Computed values

According to r2SCAN+U+rVV10, NiCrBr4 in Pc has a theoretical density of 4.76 g/cm³ and a decomposition energy ΔEd (compound minus competing phases) of 37 meV atom⁻¹.
According to PBE+D3, orthorhombic silyl bromide in Cmc21 has a net spin moment of 0.0 μB per atom.
At the DFT-PBE level, BaMn2GeAs in P4/mmm shows a computed Eg of 0.0 eV.
According to r2SCAN+rVV10, triclinic Ba2P2PoS5 in P1 has a computed Eg of 1.7 eV.